1. ZnSnO₃ (amorphous), reaction Sn-O + H2O → Sn-OH + H-O of one molecule with one Sn-O bond, at one 2.29 Å bond picked for a low product, with the attacked Sn bonded to 6 O, and the leaving O to 2 Zn and 2 Sn at angles of 97°, 102° and 133° to the bond: rev-vdW-DF2 on r2SCAN+rVV10 geometries (remark: barely checked against measurements; a learned potential made the glass; other bonds change too; probably about 0.2 eV too low, to judge by coupled cluster on molecules; the search is unsure in glasses with a metal; the attacked bond doesn't fully break) transition-state energy (relative to the free gas and the empty glass) 1.06 eV, activation barrier (from the molecule's lowest state beside the bond) 1.49 eV
2. β-Si₃N₄(0001) with 6.0 × 10¹⁴ OH/cm² and 6.0 × 10¹⁴ NH/cm², etch step (*N)2(*NH)Si(OH) + HF(g) + NH3(g) → (*N)2(*NH)SiF + H2O(g) + NH3(g) (HF replacing OH, with NH3 as the proton's relay), 1.50 nm² cell: r2SCAN+rVV10 (remark: this method missed its lab check on barriers; a higher saddle may lie on the way; a lower path may exist; the saddle covers only a later part of the step; the surface is metastable, as it has a lower form) transition-state energy (relative to the separated reactants) -0.09 eV
3. GeSe (amorphous), reaction Ge-Se + H2O → Ge-OH + H-Se of one molecule with one Ge-Se bond, at one 2.47 Å bond picked as typical, with the attacked Ge bonded to 2 Se and 2 Ge, and the leaving Se to 3 Ge at angles of 111° and 116° to the bond: r2SCAN+rVV10 (remark: barely checked against measurements; a learned potential made the glass; probably about 0.2 eV too low, to judge by coupled cluster on molecules) transition-state energy (relative to the free gas and the empty glass) 1.49 eV, activation barrier (from the molecule's lowest state beside the bond) 1.68 eV
4. HfSiO₄ (amorphous), reaction Si-O + H2S → Si-SH + H-O of one molecule with one Si-O bond, mean over 2 typical bonds: rev-vdW-DF2 on r2SCAN+rVV10 geometries (remark: barely checked against measurements; a learned potential made the glass; probably about 0.2 eV too low, to judge by coupled cluster on molecules; the search is unsure in glasses with a metal; the molecule may have easier ways to react; at some sites a higher saddle may lie on the way) transition-state energy (relative to the free gas and the empty glass) 2.24 eV, activation barrier (from the molecule's lowest state beside the bond) 2.11 eV
5. α-quartz SiO₂(0001) with a geminal silanol density of 9.7 nm⁻², etch step (*O)2SiF2 + HCl(g) + NH3(g) → (*O)SiClF2 + *OH + NH3(g) (HCl breaking the Si-O back bond, with NH3 as the proton's relay), 1.44 nm² cell: HSE06-D3(BJ)//r2SCAN+rVV10 (remark: r2SCAN+rVV10 missed its lab check on barriers; a higher saddle may lie on the way; the saddle covers only a later part of the step) transition-state energy (relative to the separated reactants) 0.35 eV
6. MgAl₂O₄ (amorphous), reaction Al-O + HF → Al-F + H-O of one molecule with one Al-O bond, lowest found in a search over such bonds: r2SCAN+rVV10 (remark: barely checked against measurements; a learned potential made the glass; probably about 0.2 eV too low, to judge by coupled cluster on molecules; the search is unsure in glasses with a metal; the molecule may have easier ways to react; the attacked bond doesn't fully break; a higher saddle may lie on the way) transition-state energy (relative to the free gas and the empty glass) -0.50 eV
7. amorphous MgSiO3, reaction Mg-O + H2 → Mg-H + H-O of one molecule with one Mg-O bond, at one 1.99 Å bond picked as typical, with the attacked Mg bonded to 5 O, and the leaving O to 1 Si and 2 Mg at angles of 121° and 145° to the bond: PBE0-D3(BJ) on r2SCAN+rVV10 geometries (remark: barely checked against measurements; a learned potential made the glass; other bonds change too; probably about 0.2 eV too low, to judge by coupled cluster on molecules; the search is unsure in glasses with a metal; the attacked bond doesn't fully break; a higher saddle may lie on the way) transition-state energy (relative to the free gas and the empty glass) 1.85 eV, activation barrier (from the molecule's lowest state beside the bond) 1.69 eV
8. amorphous SiO_x network with stoichiometry x = 1.75 (represented by Si₄₀O₇₀), reaction Si-Si + H2 → Si-H + H-Si of one molecule with one Si-Si bond, mean over 2 typical bonds: r2SCAN on r2SCAN+rVV10 geometries (remark: barely checked against measurements; the glass is a bond-switching model; probably about 0.2 eV too low, to judge by coupled cluster on molecules; many such bonds gave no path) transition-state energy (relative to the free gas and the empty glass) 2.57 eV, activation barrier (from the molecule's lowest state beside the bond) 2.58 eV
9. Si₄₀O₄₀N₁₈C₁₀H₁₄ model of amorphous SiOCN with 11 at.% hydrogen, reaction Si-N + HBr → Si-Br + H-N of one molecule with one Si-N bond, at one 1.74 Å bond picked as typical, with the attacked Si bonded to 3 O and 1 N, and the leaving N to 1 H and 2 Si at angles of 107° and 139° to the bond: PBE0-D3(BJ) on r2SCAN+rVV10 geometries (remark: barely checked against measurements; the glass is a bond-switching model; probably about 0.2 eV too low, to judge by coupled cluster on molecules; the attacked bond doesn't fully break) transition-state energy (relative to the free gas and the empty glass) 1.75 eV, activation barrier (from the molecule's lowest state beside the bond) 2.26 eV
10. porous organosilicate glass (SiCOH) with two methyl groups to three Si (modelled as Si27C18O45H54), reaction Si-O + CH3OH → Si-OCH3 + H-O of one molecule with one Si-O bond, at one 1.63 Å bond picked for a low product, with the attacked Si bonded to 3 O and 1 C, and the leaving O to 2 Si at an angle of 138° to the bond: r2SCAN on r2SCAN+rVV10 geometries (remark: barely checked against measurements; the glass is a bond-switching model; probably about 0.2 eV too low, to judge by coupled cluster on molecules; the highest of 2 saddles; a higher saddle may lie on the way) transition-state energy (relative to the free gas and the empty glass) 1.33 eV, activation barrier (from the molecule's lowest state beside the bond) 1.56 eV
11. TiSi₂O₆ (amorphous), reaction Si-O + H2O → Si-OH + H-O of one molecule with one Si-O bond, at one 1.61 Å bond picked as typical, with the attacked Si bonded to 4 O, and the leaving O to 2 Si at an angle of 134° to the bond: rev-vdW-DF2 on r2SCAN+rVV10 geometries (remark: barely checked against measurements; a learned potential made the glass; other bonds change too; probably about 0.2 eV too low, to judge by coupled cluster on molecules; the search is unsure in glasses with a metal; the attacked bond doesn't fully break; counted from a lower form of the glass) transition-state energy (relative to the free gas and the empty glass) 1.28 eV
12. a-Si:H (10% H, H₁₂Si₁₀₈ cell), reaction Si-H + HCl → Si-Cl + H2 of one molecule with one Si-H bond, mean over 3 typical bonds: rev-vdW-DF2 on r2SCAN+rVV10 geometries (remark: barely checked against measurements; a learned potential made the glass; some cells of the glass have a lower form; probably about 0.2 eV too low, to judge by coupled cluster on molecules) transition-state energy (relative to the free gas and the empty glass) 1.10 eV